Computed values

Crystal; Space group; Case; Theory; Remark; Base-10 logarithm of the number of vacancies per host atom needed to bind half of the hydrogen atoms at 100 °C; Base-10 logarithm of the number of vacancies per host atom needed to bind half of the hydrogen atoms at 400 °C; Base-10 logarithm of the number of vacancies per host atom needed to bind half of the hydrogen atoms at 800 °C
Ti2AlN; P63/mmc; H trapped at a vacancy of N; r²SCAN+rVV10 on rescaled r²SCAN geometries; not checked against measurements; -13.5; -7.5; -4.8
Mo2C; Pbcn; H trapped at a vacancy of C; DFT-r2SCAN; not checked against measurements; -8.8; -5.0; -3.2
trigonal ditantalum nitride; #162; bound H–vacancy pair, with the vacancy on the Ta site,; PBEsol on rescaled r²SCAN geometries; not checked against measurements; -7.8; -4.4; -2.7
cubic rhodium; #225; vacancy-trapped hydrogen; PBEsol on rescaled r²SCAN geometries; not checked against measurements; -6.8; -4.0; -2.7
hexagonal tantalum nitride; #187; bound H–vacancy pair, with the vacancy on the N site,; r²SCAN+rVV10 on rescaled r²SCAN geometries; not checked against measurements; -9.7; -5.9; -4.2
orthorhombic iridium monosilicide; #62; bound H–vacancy pair, with the vacancy on the Si site,; PBEsol on rescaled r²SCAN geometries; not checked against measurements; -14.6; -8.0; -4.9
hexagonal niobium nitride; #187; bound H–vacancy pair, with the vacancy on the N site,; RPBE on rescaled r²SCAN geometries; not checked against measurements; -9.7; -5.7; -3.9
cubic rhodium aluminide; #221; bound H–vacancy pair, with the vacancy on the Al site,; RPBE on rescaled r²SCAN geometries; not checked against measurements; -12.5; -7.3; -4.9